We ran DFT-HSE06 on N incorporated on the O sublattice neighboring Sn incorporated on the Hf sublattice in monoclinic HfO2 (charge +2, spin 1/2, on the O site with 3 Hf at a mean 2.08 Å, about C1 symmetry, nucleus: N with 1 O at 1.39 Å and 2 Hf at 2.14 to 2.24 Å, part of the defect and with the most spin) and found that its nitrogen-14 hyperfine interaction tensor eigenvalue closest to zero is -5.85 MHz, its intermediate-magnitude principal value of the ¹⁴N hyperfine tensor is -8.20 MHz, its ¹⁴N HFC tensor principal value of greatest magnitude is 114 MHz and its core contribution to A_iso(¹⁴N) is -40.3 MHz.